First-principles data

crystal; case; theory; remark; isotropic ¹⁷O hyperfine coupling [MHz]; principal ¹⁷O hyperfine value (smallest in size) [MHz]; principal ¹⁷O hyperfine value (middle in size) [MHz]; principal ¹⁷O hyperfine value (largest in size) [MHz]
low-density a-InGaZnO₄ model with ρ = 5.53 g·cm⁻³; "O atom (neighbours Ga at 1.84 Å (which has 4 O), In at 2.06 Å (5 O), In at 2.15 Å (4 O); 3.1 Å from the defect) at an O vacancy (charge +1; the missing O was bonded to 2 In and 1 Ga; nearest metals In at 2.0 Å, In at 2.2 Å, Ga at 2.8 Å, Zn at 3.8 Å and Zn at 4.0 Å)"; r2SCAN; "not checked against measurements; a learned potential made the glass; this form is never the stable one in HSE06"; -70.2; -57.2; -57.2; -96.1
amorphous In-Ga-Zn-O (In:Ga:Zn = 1:1:2); "O atom (neighbours Ga at 1.87 Å (which has 3 O), Zn at 2.01 Å (4 O), Zn at 2.01 Å (4 O), In at 2.14 Å (6 O); 2.82 Å from the defect) at an O vacancy (charge +1; the missing O was bonded to 2 Ga and 1 Zn; nearest metals Ga at 1.5 Å, Ga at 1.8 Å, Zn at 2.0 Å, In at 3.2 Å and Zn at 3.2 Å)"; HSE06 on r2SCAN geometries; "not checked against measurements; a learned potential made the glass; the structure isn't a minimum in HSE06; this form is never the stable one in HSE06"; -34.4; -21.6; -21.9; -59.8
a-Ga-Zn-O (cation ratio Ga:Zn = 5:1); "O atom (neighbours Ga at 1.84 Å (which has 5 O), Ga at 1.85 Å (3 O), Zn at 2.04 Å (5 O); 3.24 Å from the defect) at an O vacancy (charge +1; the missing O was bonded to 3 Ga; nearest metals Ga at 1.6 Å, Ga at 2.7 Å, Ga at 2.8 Å, Ga at 3.1 Å and Ga at 3.4 Å)"; HSE06 on r2SCAN geometries; "not checked against measurements; a learned potential made the glass; this form is never the stable one in HSE06"; -63.1; -50.1; -50.8; -88.4
a-Ga-Zn-O (cation ratio Ga:Zn = 2:1); "O atom (neighbours Ga at 1.84 Å (which has 3 O), Ga at 1.86 Å (4 O), Zn at 1.97 Å (4 O); 2.79 Å from the defect) at an O vacancy (charge +1; the missing O was bonded to 2 Ga and 1 Zn; nearest metals Ga at 1.6 Å, Zn at 2.0 Å, Ga at 2.5 Å, Zn at 2.9 Å and Ga at 3.1 Å)"; HSE06 on r2SCAN geometries; "not checked against measurements; a learned potential made the glass; this form is never the stable one in HSE06"; -60.1; -50.7; -51.5; -78.2
amorphous In-Ga-Zn-O (In:Ga:Zn = 1:4:1); "O atom (neighbours Ga at 1.87 Å (which has 3 O), Ga at 1.89 Å (4 O), In at 2.21 Å (5 O); 2.8 Å from the defect) at an O vacancy (charge +1; the missing O was bonded to 3 Ga; nearest metals Ga at 1.7 Å, Ga at 2.1 Å, Ga at 2.4 Å, Ga at 3.4 Å and In at 3.6 Å)"; r2SCAN; "not checked against measurements; a learned potential made the glass; this form is never the stable one in HSE06"; -41.6; -34.9; -35.0; -55.0